r2SCAN+rVV10 run on a shorted capacitor of polar (Pca21) Hf0.5Zr0.5O2 (001) between Ti-ended TiN(111) electrodes, 8 cation planes thick, ordered alloy, rock-salt TiN strained to fit the film, abrupt single-domain model, polarization counted from cubic fluorite, with 1 O removed for each outermost cation at its top interface, polarized away from the top interface (remark: not checked against measurements; the film became distorted at an interface) finished: out-of-plane electric field in the film (negative if it opposes the polarization) = -3.3 MV/cm
RPBE on r2SCAN+rVV10 geometries run on (0001)-oriented wurtzite AlN between shorted (110)-oriented vanadium electrodes, 8 cation layers thick, bcc V strained to match the film, abrupt interfaces, single domain (remark: not checked against measurements) finished: out-of-plane electric field in the film (negative if it opposes the polarization) = 5.8 MV/cm
RPBE on r2SCAN+rVV10 geometries run on a shorted capacitor of tetragonal (P4mm) BaTiO3 (001) between V(001) electrodes, 17 cation planes thick, ending in BaO, bcc V strained to fit the film, abrupt single-domain model, polarity named as it started (remark: not checked against measurements; the electrode is strained by up to 5.9%; the film lost most of its polarization as it relaxed; carriers spilled into the film in r2SCAN+rVV10, so barriers and fields reflect a pinned band edge, not the interface; rough, as the potential in the film isn't linear) finished: out-of-plane electric field in the film (negative if it opposes the polarization) = -0.1 MV/cm
r2SCAN+rVV10 run on shorted MIM structure with VN(001) plates and a (001)-oriented P4mm BaTiO₃ insulator, 17 cation planes thick, ending in BaO, rock-salt VN strained to fit the film, abrupt single-domain model (remark: not checked against measurements; carriers spilled into the film in r2SCAN+rVV10, so barriers and fields reflect a pinned band edge, not the interface) finished: out-of-plane electric field in the film (negative if it opposes the polarization) = 1.4 MV/cm
TASK on r2SCAN+rVV10 geometries run on zero-bias junction of w-AlN(0001) with Hf-terminated HfN(111) on both sides, tFE = 8 cation layers, HfN (rock salt) strained to the FE, abrupt interfaces, single domain (remark: not checked against measurements) finished: out-of-plane electric field in the film (negative if it opposes the polarization) = 9.9 MV/cm
LDA on r2SCAN+rVV10 geometries run on a shorted capacitor of wurtzite AlN (0001) between Ir(111) electrodes, 8 cation planes thick, fcc Ir strained to fit the film, abrupt single-domain model (remark: not checked against measurements) finished: out-of-plane electric field in the film (negative if it opposes the polarization) = 1.0 MV/cm
RPBE on r2SCAN+rVV10 geometries run on MFM capacitor at 0 V (ferroelectric: Pca21 Hf₀.₅Zr₀.₅O₂ (001), both electrodes: Ta (001)), monodomain ferroelectric 8 cation layers thick, bcc Ta strained to be commensurate with it, ordered cation sublattice, sharp interfaces, zero of polarization at cubic fluorite (remark: not checked against measurements) finished: out-of-plane electric field in the film (negative if it opposes the polarization) = -1.7 MV/cm
RPBE on r2SCAN+rVV10 geometries run on wurtzite GaN(0001) capacitor with Hf(0001) electrodes under short-circuit boundary conditions, 8 cation planes thick, hcp Hf strained to fit the film, single domain (remark: not checked against measurements; an interface reacted) finished: out-of-plane electric field in the film (negative if it opposes the polarization) = 6.5 MV/cm